Relaxed structures from a DFT study of interstitial C near the interface of nitrided SiO2 on the polar faces of 4H-SiC

They can include metastable forms and reference structures, such as a clean host or a free molecule. Learned potentials proposed many of the starting structures, and made any amorphous part.

A periodic cell (C84H3N13O62Si122), relaxed in HSE06:
284
Lattice="11.0972 0 0 -0.4268 11.089 0 -0.4669 -0.38 26.8402" pbc="T T T"
C 7.998 0.679 0.572
C 2.042 2.061 0.731
C 3.304 7.278 0.712
C 0.21 7.937 0.699
C 10.134 2.934 0.831
C 6.361 6.504 0.78
C 1.225 5.053 0.893
N 8.381 8.766 0.926
N 5.42 9.543 0.902
N 10.553 10.96 0.927
N 5.016 1.357 0.964
N 4.213 4.276 1.004
N 2.462 10.24 0.97
N 7.096 3.563 1.07
N 9.276 5.82 1.08
Si 9.737 1.124 1.335
Si 5.046 7.828 1.312
Si 10.056 9.277 1.328
Si 7.115 9.991 1.29
Si 1.588 0.318 1.378
Si 6.69 1.87 1.401
Si 3.773 2.577 1.393
Si 8.065 7.056 1.447
Si 2.002 8.54 1.35
Si 4.15 10.74 1.397
Si 0.772 3.327 1.45
Si 8.78 4.125 1.468
Si 5.859 4.749 1.488
Si 2.957 5.506 1.452
Si -0.142 6.244 1.506
C 9.692 1.123 3.237
C 5.001 7.763 3.224
C 2.001 8.486 3.247
C 10.135 9.23 3.235
C 7.138 10.016 3.214
C 1.589 0.371 3.267
C 6.718 1.832 3.285
C 3.724 2.581 3.284
C 0.756 3.325 3.315
C 8.842 4.077 3.333
C 5.864 4.82 3.34
C 2.893 5.555 3.318
C 7.987 7.048 3.313
C 4.152 10.719 3.279
C -0.104 6.281 3.352
Si 6.285 0.122 3.911
Si 3.296 0.859 3.911
Si 0.309 1.596 3.903
Si 8.416 2.341 3.916
Si 5.437 3.075 3.925
Si 2.463 3.82 3.933
Si 10.558 4.552 3.946
Si 4.591 6.056 3.932
Si 1.603 6.779 3.932
Si 9.701 7.53 3.93
Si 6.706 8.288 3.887
Si 3.717 8.993 3.885
Si 0.732 9.73 3.89
Si 8.847 10.477 3.868
Si 7.569 5.318 3.952
C 6.283 0.125 5.805
C 3.299 0.864 5.803
C 0.309 1.598 5.792
C 8.421 2.341 5.804
C 5.441 3.084 5.809
C 2.457 3.826 5.813
C 10.558 4.56 5.822
C 7.566 5.316 5.826
C 4.588 6.055 5.814
C 1.598 6.783 5.817
C 9.696 7.529 5.812
C 6.702 8.274 5.79
C 3.718 8.994 5.79
C 0.736 9.728 5.786
C 8.844 10.471 5.771
Si 1.59 0.362 6.409
Si 9.699 1.1 6.406
Si 6.715 1.849 6.431
Si 3.736 2.591 6.424
Si 0.745 3.326 6.42
Si 8.842 4.075 6.421
Si 5.86 4.815 6.436
Si 2.885 5.555 6.429
Si -0.119 6.296 6.423
Si 7.987 7.042 6.433
Si 5.001 7.776 6.432
Si 2.016 8.505 6.435
Si 10.126 9.251 6.423
Si 7.137 9.989 6.422
Si 4.148 10.719 6.426
C 1.592 0.358 8.287
C 9.698 1.097 8.283
C 6.714 1.856 8.317
C 3.741 2.597 8.299
C 0.744 3.33 8.3
C 8.835 4.083 8.29
C 5.855 4.815 8.321
C 2.886 5.556 8.304
C -0.126 6.303 8.296
C 7.989 7.039 8.322
C 5 7.772 8.32
C 2.013 8.505 8.33
C 10.127 9.255 8.314
C 7.135 9.988 8.312
C 4.146 10.72 8.32
Si -0.109 -0.111 8.941
Si 7.994 0.623 8.941
Si 5.004 1.36 8.945
Si 2.043 2.072 8.892
Si 10.1 2.831 8.871
Si 7.139 3.587 8.943
Si 1.171 5.09 8.895
Si 9.275 5.799 8.939
Si 8.42 8.767 8.947
Si 4.152 4.321 8.955
Si 6.279 6.541 8.951
Si 3.295 7.273 8.963
Si 0.299 8.016 8.958
Si 5.427 9.489 8.953
Si 2.437 10.23 8.961
C 10.091 2.831 10.718
C -0.102 -0.1 10.843
C 7.995 0.63 10.835
C 4.998 1.362 10.837
C 2.052 2.063 10.751
C 7.145 3.594 10.833
C 1.172 5.104 10.753
C 9.278 5.797 10.837
C 6.281 6.541 10.843
C 8.421 8.776 10.837
C 4.153 4.325 10.86
C 3.286 7.266 10.866
C 0.284 8.014 10.864
C 5.42 9.48 10.85
C 2.429 10.225 10.868
Si 0.739 3.331 11.144
Si 9.716 1.14 11.438
Si 6.706 1.87 11.441
Si 8.873 4.061 11.439
Si 7.997 7.045 11.437
Si 1.596 0.392 11.505
Si 3.71 2.597 11.463
Si 5.872 4.818 11.48
Si 2.85 5.537 11.492
Si -0.115 6.272 11.49
Si 4.992 7.748 11.495
Si 1.99 8.492 11.487
Si 10.124 9.278 11.478
Si 7.126 9.996 11.456
Si 4.146 10.722 11.462
C 0.739 3.326 12.867
C 9.733 1.17 13.335
C 6.689 1.884 13.307
C 8.004 7.057 13.299
C 7.114 10.008 13.34
C 4.141 10.71 13.35
C 3.693 2.611 13.369
C 8.909 4.049 13.354
C 5.911 4.83 13.392
C 2.828 5.5 13.425
C -0.123 6.25 13.44
C 4.973 7.719 13.414
C 1.972 8.483 13.369
C 10.116 9.313 13.385
C 1.596 0.416 13.488
Si 6.26 0.161 13.941
Si 0.364 1.839 13.89
Si 8.412 2.358 13.919
Si 2.215 3.734 13.882
Si -0.368 4.38 13.894
Si 7.671 5.33 13.92
Si 3.688 8.981 13.925
Si 8.806 10.555 13.946
Si 3.339 0.887 13.998
Si 5.426 3.127 13.986
Si 9.683 7.582 13.951
Si 6.705 8.262 13.967
Si 4.555 5.959 14.05
Si 1.571 6.731 14.077
Si 0.723 9.742 14.063
C 0.739 3.298 15.18
H 6.718 8.257 15.447
O 7.963 5.455 15.532
O 3.49 8.94 15.546
O 3.642 0.97 15.619
O 8.392 2.198 15.557
O 8.548 10.748 15.579
N 6.303 0.416 15.681
N 5.378 3.106 15.747
O 4.547 5.673 15.688
N 9.511 7.78 15.661
N 0.741 9.429 15.806
N 1.636 6.798 15.854
Si 7.92 0.767 16.185
Si 5.058 1.467 16.279
H 0.724 3.27 16.267
Si 2.133 8.44 16.28
Si 8.991 6.327 16.424
Si 5.014 4.498 16.726
O 10.361 5.451 16.693
Si -0.612 8.778 16.685
Si 0.614 6.262 17.165
O 6.117 5.195 17.701
O 8.214 6.786 17.734
O 0.036 7.688 17.71
O 7.902 0.904 17.762
O 3.93 3.93 17.831
O 2.587 8.444 17.807
O 9.783 9.697 17.812
O 4.896 1.51 17.89
Si 6.865 6.374 18.506
O 1.166 5.667 18.591
Si 3.99 2.577 18.733
O 5.951 7.701 18.677
O 0.264 0.671 18.806
O 2.5 1.996 18.927
Si 10.005 10.486 19.197
Si 7.61 0.4 19.259
Si 2.458 8.872 19.341
O 6.008 10.367 19.29
O 2.055 10.436 19.362
Si 1.705 0.757 19.544
O 8.984 -0.256 19.743
Si 5.524 8.867 19.719
O 7.421 5.846 19.919
O 10.127 6.22 20.048
Si 0.665 6.397 19.992
O 3.937 8.796 19.975
O 7.41 1.733 20.145
O 1.419 7.853 20.067
O 4.618 2.748 20.199
O -0.39 9.848 20.551
Si 8.799 5.537 20.706
O 8.885 3.911 20.825
O 1.402 0.903 21.141
O 6.223 8.51 21.122
Si 7.889 2.734 21.334
O 1.133 5.694 21.377
Si 5.098 2.581 21.726
Si 0.188 10.725 21.81
O 6.501 3.381 21.889
O 7.567 10.541 22.104
O 5.425 1.06 22.191
O 8.62 6.155 22.176
O 8.639 1.91 22.514
Si 6.644 9.278 22.46
O 10.504 0.108 22.746
O 3.908 3.058 22.689
O 1.237 9.968 22.785
Si 8.952 0.393 22.989
Si 1.221 5.768 22.981
O 7.499 8.276 23.347
O 5.364 9.815 23.276
Si 7.761 6.698 23.404
O 1.747 4.328 23.455
O 6.334 5.933 23.463
O 2.265 6.893 23.471
Si 5.29 0.224 23.57
O -0.148 6.1 23.752
O 3.735 0.165 23.922
Si 3.121 3.667 23.945
Si 1.991 10.376 24.164
O 8.603 0.018 24.542
O 4.129 4.778 24.544
Si 5.207 5.974 24.609
O 4.505 7.432 24.595
O 6.135 0.86 24.816
O 8.607 6.576 24.761
Si 2.906 7.539 24.793
O 2.403 9.042 24.951
O 1.489 0.19 25.115
O 2.643 2.593 25.062
Si 10.076 6.059 25.11
O -0.044 2.221 25.243
O 8.284 2.337 25.384
Si 7.605 0.849 25.531
O 9.931 4.493 25.513
Si 1.43 1.7 25.691
Si 9.722 2.927 25.857
O 6.983 4.85 25.959
O 2.576 6.696 26.146
O -0.323 7.136 26.145
C 6.121 5.679 26.196
H 0.785 4.688 26.643

A periodic cell (C84H3N13O62Si122, charge -1, net moment 1 μB), relaxed in HSE06:
284
Lattice="11.0972 0 0 -0.4268 11.089 0 -0.4669 -0.38 26.8402" pbc="T T T"
C 7.995 0.719 0.587
C 2.026 2.071 0.73
C 3.285 7.307 0.66
C 0.199 7.951 0.676
C 10.129 2.935 0.843
C 6.361 6.484 0.801
C 1.218 5.069 0.887
N 8.353 8.81 0.926
N 10.541 10.983 0.934
N 4.999 1.434 0.968
N 7.107 3.611 0.993
N 4.191 4.31 0.992
N 9.258 5.834 1.033
N 5.404 9.74 1.039
N 2.45 10.281 0.982
Si 5.065 7.944 1.111
Si 9.729 1.143 1.35
Si 2.004 8.566 1.319
Si 10.031 9.294 1.309
Si 7.096 10.058 1.319
Si 1.575 0.338 1.394
Si 6.682 1.923 1.38
Si 3.754 2.63 1.387
Si 0.767 3.346 1.443
Si 5.855 4.799 1.427
Si 2.954 5.556 1.424
Si 8.028 7.079 1.406
Si 4.13 10.831 1.44
Si 8.778 4.149 1.455
Si -0.156 6.262 1.482
C 9.682 1.151 3.249
C 4.984 7.83 3.184
C 1.99 8.52 3.229
C 10.125 9.256 3.227
C 7.141 10.06 3.237
C 1.571 0.405 3.28
C 6.707 1.88 3.271
C 3.702 2.624 3.284
C 0.746 3.356 3.312
C 8.83 4.107 3.322
C 5.854 4.854 3.305
C 2.883 5.598 3.299
C -0.12 6.309 3.334
C 7.976 7.077 3.291
C 4.117 10.786 3.315
Si 6.27 0.165 3.904
Si 3.273 0.908 3.927
Si 0.296 1.629 3.904
Si 8.403 2.373 3.907
Si 5.421 3.123 3.906
Si 2.453 3.868 3.92
Si 10.546 4.584 3.931
Si 7.55 5.354 3.925
Si 4.59 6.122 3.882
Si 1.593 6.815 3.909
Si 9.682 7.557 3.911
Si 6.677 8.319 3.854
Si 3.715 9.03 3.862
Si 0.723 9.755 3.878
Si 8.841 10.503 3.873
C 6.272 0.161 5.805
C 3.28 0.904 5.816
C 0.296 1.631 5.795
C 8.409 2.371 5.8
C 5.428 3.117 5.799
C 2.444 3.862 5.808
C 10.546 4.59 5.813
C 7.554 5.345 5.81
C 4.579 6.089 5.789
C 1.585 6.815 5.804
C 9.685 7.557 5.802
C 6.692 8.303 5.778
C 3.703 9.029 5.785
C 0.725 9.757 5.782
C 8.839 10.499 5.777
Si 1.575 0.391 6.405
Si 9.687 1.13 6.401
Si 6.701 1.882 6.421
Si 3.723 2.628 6.417
Si 0.734 3.359 6.411
Si 8.829 4.106 6.407
Si 5.846 4.85 6.415
Si 2.878 5.591 6.409
Si -0.129 6.326 6.408
Si 7.973 7.072 6.415
Si 4.99 7.808 6.41
Si 2.007 8.535 6.422
Si 10.117 9.276 6.415
Si 7.126 10.016 6.408
Si 4.134 10.751 6.416
C 1.578 0.381 8.287
C 9.686 1.122 8.281
C 6.702 1.883 8.313
C 3.73 2.626 8.297
C 0.733 3.356 8.297
C 8.824 4.108 8.283
C 5.844 4.842 8.311
C 2.876 5.583 8.295
C -0.136 6.327 8.29
C 7.978 7.063 8.315
C 4.989 7.796 8.311
C 2.002 8.529 8.326
C 10.117 9.277 8.312
C 7.124 10.012 8.307
C 4.135 10.746 8.318
Si -0.121 -0.089 8.935
Si 7.982 0.647 8.931
Si 4.993 1.385 8.937
Si 2.032 2.096 8.884
Si 10.089 2.856 8.864
Si 7.127 3.613 8.932
Si 4.141 4.348 8.945
Si 1.162 5.116 8.885
Si 9.265 5.823 8.929
Si 6.268 6.566 8.939
Si 8.409 8.789 8.937
Si 5.416 9.512 8.942
Si 3.286 7.298 8.952
Si 0.29 8.039 8.95
Si 2.425 10.252 8.953
C 2.042 2.081 10.747
C 10.081 2.85 10.714
C 1.163 5.124 10.749
C -0.114 -0.083 10.841
C 7.984 0.648 10.83
C 4.988 1.381 10.833
C 7.135 3.613 10.829
C 9.269 5.815 10.834
C 6.272 6.56 10.839
C 8.412 8.793 10.832
C 5.41 9.497 10.845
C 4.144 4.345 10.855
C 3.276 7.285 10.863
C 0.276 8.031 10.861
C 2.418 10.243 10.866
Si 0.729 3.35 11.136
Si 9.705 1.158 11.432
Si 6.697 1.888 11.433
Si 8.862 4.077 11.434
Si 7.988 7.062 11.431
Si 7.116 10.013 11.446
Si 1.585 0.408 11.498
Si 3.701 2.616 11.454
Si 5.862 4.837 11.474
Si 2.841 5.556 11.485
Si -0.124 6.29 11.485
Si 4.982 7.765 11.489
Si 1.981 8.508 11.483
Si 10.115 9.293 11.473
Si 4.136 10.739 11.454
C 0.73 3.34 12.861
C 9.723 1.182 13.332
C 6.681 1.895 13.303
C 7.996 7.07 13.298
C 7.108 10.019 13.332
C 4.133 10.72 13.344
C 3.683 2.624 13.362
C 8.899 4.058 13.355
C 5.903 4.842 13.39
C 2.82 5.512 13.424
C -0.133 6.262 13.441
C 4.964 7.73 13.414
C 1.962 8.494 13.37
C 10.109 9.322 13.384
C 1.586 0.427 13.486
Si 6.254 0.169 13.931
Si 0.355 1.851 13.884
Si 8.402 2.365 13.923
Si 2.207 3.746 13.875
Si -0.377 4.392 13.89
Si 7.662 5.342 13.918
Si 3.678 8.991 13.925
Si 8.801 10.563 13.937
Si 3.329 0.898 13.988
Si 5.418 3.135 13.979
Si 9.674 7.593 13.957
Si 6.696 8.275 13.962
Si 4.547 5.967 14.052
Si 1.562 6.74 14.079
Si 0.714 9.752 14.066
C 0.732 3.309 15.174
H 6.712 8.274 15.442
O 7.958 5.465 15.53
O 3.478 8.947 15.548
O 3.635 0.973 15.608
O 8.383 2.188 15.563
O 8.551 10.74 15.572
N 6.3 0.411 15.672
N 5.374 3.101 15.739
O 4.542 5.667 15.691
N 9.503 7.787 15.671
N 0.732 9.432 15.812
N 1.627 6.8 15.858
Si 7.919 0.75 16.185
Si 5.053 1.461 16.265
H 0.717 3.28 16.262
Si 2.125 8.441 16.285
Si 8.988 6.329 16.428
Si 5.006 4.484 16.725
O 10.358 5.452 16.692
Si -0.617 8.781 16.702
Si 0.61 6.258 17.178
O 6.116 5.161 17.703
O 8.215 6.765 17.748
O 0.029 7.683 17.718
O 7.916 0.835 17.765
O 3.914 3.905 17.818
O 2.578 8.429 17.812
O 9.796 9.695 17.846
O 4.889 1.487 17.873
Si 6.878 6.322 18.527
O 1.157 5.646 18.599
Si 3.985 2.551 18.723
O 5.958 7.642 18.708
O 0.259 0.656 18.871
O 2.502 1.959 18.949
Si 7.619 0.348 19.267
O 6.02 10.311 19.307
Si 10.013 10.457 19.254
Si 2.454 8.836 19.355
O 2.049 10.401 19.381
Si 1.712 0.725 19.59
Si 5.528 8.814 19.744
O 8.555 10.785 19.792
O 7.451 5.753 19.916
Si 0.681 6.342 20.034
O 3.936 8.758 19.975
O 7.425 1.697 20.125
O 10.144 6.147 20.102
O 1.42 7.81 20.077
O 4.648 2.723 20.166
O -0.371 9.818 20.6
Si 8.805 5.48 20.765
O 8.899 3.853 20.924
O 6.21 8.435 21.144
O 1.433 0.859 21.189
Si 7.885 2.655 21.36
O 1.178 5.645 21.411
Si 5.092 2.534 21.703
O 6.497 3.323 21.879
Si 0.23 10.677 21.873
O 5.46 1.017 22.151
O 8.584 6.171 22.194
O 7.664 10.282 22.229
O 8.586 1.75 22.507
Si 6.587 9.126 22.538
O 3.853 2.995 22.61
O 10.537 0.058 22.8
O 1.287 9.926 22.838
Si 8.97 0.266 23.042
Si 1.233 5.817 23.025
O 5.31 9.781 23.262
Si 5.294 0.209 23.548
Si 7.723 6.507 23.504
O 1.907 7.174 23.525
O 7.193 8.016 23.489
O 2.035 4.552 23.593
O 6.517 5.45 23.64
O -0.214 5.871 23.726
O 3.733 0.255 23.866
Si 3.215 3.551 23.985
O 4.29 6.776 23.956
Si 2.109 10.322 24.192
O 8.626 -0.027 24.61
Si 5.249 5.644 24.627
Si 3.009 7.462 24.691
O 6.155 0.824 24.789
O 4.448 4.241 24.755
O 8.622 6.487 24.826
O 2.821 9.057 24.883
O 2.534 2.475 24.969
Si 10.098 5.974 25.131
O 1.555 0.048 25.189
O -0.097 2.062 25.244
O 8.261 2.326 25.379
O 9.946 4.409 25.549
Si 7.601 0.829 25.55
Si 1.397 1.586 25.694
Si 9.72 2.852 25.87
O 2.594 6.703 26.084
O -0.307 7.095 26.125
C 5.644 6.411 26.212
O 5.048 7.632 26.224
H 0.789 4.692 26.638

A periodic cell (C84H3N13O62Si122, charge -2, net moment 2 μB), relaxed in HSE06:
284
Lattice="11.0972 0 0 -0.4268 11.089 0 -0.4669 -0.38 26.8402" pbc="T T T"
C 7.969 0.657 0.572
C 1.951 2.015 0.742
C 6.385 6.863 0.711
C 3.304 7.273 0.723
C 0.202 7.92 0.713
C 10.064 2.933 0.826
N 7.022 3.49 0.811
N 4.072 4.185 0.87
C 1.184 5.04 0.891
N 8.393 8.825 0.931
N 5.373 9.605 0.936
N 10.521 10.961 0.937
N 4.95 1.351 0.964
N 9.192 5.818 1.022
N 2.417 10.23 0.991
Si 9.695 1.123 1.335
Si 10.047 9.288 1.325
Si 7.088 10.008 1.291
Si 1.541 0.306 1.394
Si 6.637 1.861 1.357
Si 3.679 2.553 1.378
Si 0.713 3.313 1.442
Si 8.648 4.125 1.407
Si 2.959 5.472 1.419
Si 8.049 7.122 1.42
Si 5.003 7.904 1.366
Si 1.983 8.523 1.364
Si 4.099 10.759 1.409
Si -0.2 6.221 1.483
C 9.656 1.125 3.24
C 6.679 1.853 3.247
C 10.115 9.23 3.241
C 7.107 10.027 3.22
C 1.552 0.367 3.287
C 3.675 2.589 3.272
C 0.708 3.324 3.313
C 8.767 4.078 3.285
C 2.868 5.547 3.295
C -0.152 6.273 3.336
C 7.96 7.066 3.298
C 4.963 7.793 3.26
C 1.973 8.483 3.263
C 4.107 10.732 3.296
C 5.829 4.841 3.402
Si 6.249 0.144 3.892
Si 3.262 0.876 3.912
Si 0.272 1.597 3.899
Si 8.367 2.351 3.889
Si 5.409 3.148 3.86
Si 2.428 3.827 3.915
Si 10.493 4.545 3.911
Si 7.477 5.322 3.9
Si 4.594 6.033 3.891
Si 1.575 6.762 3.907
Si 9.663 7.529 3.919
Si 6.675 8.293 3.884
Si 3.685 9.003 3.902
Si 0.705 9.726 3.896
Si 8.817 10.478 3.862
C 6.256 0.132 5.799
C 3.266 0.871 5.81
C 0.278 1.6 5.796
C 8.387 2.347 5.793
C 5.406 3.073 5.793
C 2.426 3.831 5.809
C 10.521 4.558 5.803
C 7.558 5.329 5.818
C 4.542 6.075 5.814
C 1.565 6.781 5.808
C 9.671 7.534 5.81
C 6.676 8.277 5.797
C 3.685 9.005 5.808
C 0.709 9.729 5.797
C 8.817 10.473 5.774
Si 1.562 0.365 6.404
Si 9.665 1.107 6.394
Si 6.677 1.86 6.413
Si 3.715 2.599 6.409
Si 0.716 3.332 6.403
Si 8.807 4.086 6.404
Si 5.832 4.822 6.374
Si 2.861 5.562 6.416
Si -0.149 6.294 6.404
Si 7.962 7.039 6.423
Si 4.969 7.775 6.425
Si 1.987 8.502 6.429
Si 10.099 9.251 6.417
Si 7.108 9.992 6.412
Si 4.12 10.729 6.42
C 1.569 0.359 8.291
C 9.674 1.099 8.282
C 6.692 1.858 8.316
C 3.717 2.601 8.3
C 0.72 3.332 8.297
C 8.813 4.082 8.288
C 5.833 4.818 8.303
C 2.861 5.556 8.306
C -0.148 6.301 8.292
C 7.968 7.043 8.327
C 4.979 7.776 8.328
C 1.99 8.503 8.335
C 10.104 9.255 8.319
C 7.112 9.991 8.315
C 4.125 10.724 8.325
Si -0.131 -0.11 8.935
Si 7.971 0.627 8.934
Si 4.983 1.365 8.939
Si 2.023 2.075 8.885
Si 10.078 2.833 8.863
Si 7.113 3.592 8.927
Si 4.136 4.325 8.942
Si 1.151 5.09 8.889
Si 9.253 5.799 8.93
Si 6.258 6.537 8.94
Si 8.397 8.767 8.943
Si 3.276 7.271 8.959
Si 0.277 8.014 8.952
Si 5.407 9.491 8.951
Si 2.416 10.229 8.956
C 10.078 2.829 10.717
C -0.117 -0.102 10.846
C 7.979 0.63 10.837
C 4.984 1.362 10.841
C 2.038 2.062 10.752
C 7.129 3.594 10.832
C 1.158 5.103 10.757
C 9.265 5.796 10.839
C 6.268 6.539 10.846
C 8.406 8.776 10.843
C 4.141 4.325 10.863
C 3.272 7.264 10.873
C 0.27 8.011 10.868
C 5.405 9.48 10.857
C 2.415 10.223 10.874
Si 0.725 3.329 11.14
Si 9.701 1.139 11.434
Si 6.691 1.87 11.439
Si 8.858 4.058 11.431
Si 7.984 7.042 11.435
Si 1.583 0.39 11.503
Si 3.698 2.597 11.462
Si 5.859 4.818 11.481
Si 2.839 5.535 11.493
Si -0.127 6.27 11.489
Si 4.979 7.745 11.495
Si 1.977 8.488 11.489
Si 10.111 9.276 11.477
Si 7.111 9.996 11.456
Si 4.132 10.723 11.464
C 0.733 3.322 12.866
C 9.724 1.165 13.335
C 6.679 1.881 13.313
C 8 7.054 13.305
C 7.106 10.006 13.345
C 3.685 2.609 13.377
C 8.903 4.042 13.35
C 5.908 4.827 13.404
C 2.824 5.495 13.44
C -0.127 6.245 13.448
C 4.967 7.714 13.423
C 1.966 8.478 13.378
C 10.111 9.309 13.392
C 4.134 10.708 13.359
C 1.59 0.412 13.498
Si 6.253 0.159 13.949
Si 0.355 1.834 13.889
Si 8.404 2.353 13.92
Si 2.207 3.729 13.885
Si -0.375 4.374 13.891
Si 7.673 5.325 13.925
Si 3.682 8.977 13.931
Si 8.8 10.551 13.946
Si 3.334 0.886 14.012
Si 5.42 3.124 13.997
Si 9.681 7.576 13.956
Si 6.699 8.259 13.97
Si 4.554 5.953 14.068
Si 1.568 6.727 14.096
Si 0.72 9.737 14.072
C 0.728 3.291 15.18
O 8.004 5.437 15.534
H 6.72 8.255 15.45
O 3.647 0.972 15.636
O 8.39 2.191 15.559
O 3.491 8.941 15.555
O 8.547 10.741 15.579
N 6.303 0.414 15.693
O 4.564 5.665 15.713
N 9.534 7.76 15.67
N 5.379 3.104 15.76
N 0.748 9.423 15.817
N 1.65 6.795 15.877
Si 7.924 0.759 16.194
Si 5.062 1.468 16.302
H 0.712 3.266 16.267
Si 2.142 8.438 16.301
Si 9.035 6.302 16.431
O 10.406 5.438 16.723
Si -0.598 8.761 16.699
Si 5.039 4.491 16.756
Si 0.649 6.258 17.216
O 6.167 5.175 17.714
O 8.274 6.753 17.747
O 0.06 7.687 17.733
O 7.929 0.886 17.77
O 2.603 8.449 17.826
O 9.781 9.679 17.815
O 4.93 1.515 17.917
O 3.975 3.925 17.881
Si 6.935 6.34 18.533
O 1.217 5.657 18.63
O 6.028 7.674 18.677
O 0.361 0.605 18.782
Si 4.044 2.576 18.802
O 2.559 1.97 18.978
Si 10.062 10.458 19.202
Si 7.671 0.4 19.283
O 6.088 10.342 19.309
Si 2.527 8.838 19.381
O 2.146 10.407 19.432
Si 1.77 0.718 19.582
Si 5.611 8.835 19.73
O 9.061 -0.226 19.759
O 7.516 5.82 19.936
O 4.024 8.751 19.967
O 7.481 1.745 20.144
O 10.232 6.184 20.138
Si 0.778 6.331 20.097
O 1.512 7.804 20.111
O 4.661 2.761 20.265
O -0.34 9.795 20.539
Si 8.878 5.527 20.772
O 8.959 3.902 20.882
O 6.337 8.455 21.11
O 1.405 0.862 21.158
Si 7.952 2.72 21.366
O 1.284 5.611 21.447
Si 5.155 2.582 21.812
Si 0.22 10.664 21.825
O 6.576 3.374 21.911
O 7.58 10.531 22.122
O 5.507 1.032 22.169
O 8.663 6.181 22.217
O 8.707 1.876 22.522
Si 6.672 9.251 22.465
O 10.52 0.024 22.742
O 4.044 3.009 22.842
O 1.265 9.908 22.789
Si 8.985 0.358 23.017
Si 1.44 5.658 23.087
O 5.322 9.759 23.164
O 7.539 8.293 23.389
Si 5.289 0.174 23.528
Si 7.866 6.728 23.491
O 2.323 6.967 23.48
O 1.992 4.278 23.617
O 6.506 5.914 23.697
O -0.002 5.978 23.787
O 3.729 0.158 23.855
O 4.079 5.163 24.246
Si 2.013 10.347 24.175
Si 3.47 3.615 24.262
O 8.653 -0.001 24.57
Si 5.29 6.049 24.747
O 4.656 7.559 24.713
O 6.16 0.693 24.797
O 8.756 6.621 24.806
Si 3.032 7.549 24.801
O 2.495 9.052 24.974
O 1.461 0.114 25.114
O 2.523 2.515 25.094
Si 10.197 6.003 25.118
O -0.143 2.099 25.24
O 8.226 2.318 25.356
O 4.811 3.187 25.382
Si 7.598 0.804 25.535
O 9.899 4.444 25.5
Si 1.358 1.633 25.69
Si 9.676 2.879 25.849
O 2.636 6.714 26.15
O -0.237 7.091 26.166
C 5.654 5.603 26.487
H 0.762 4.645 26.642
Si 5.151 3.863 26.804
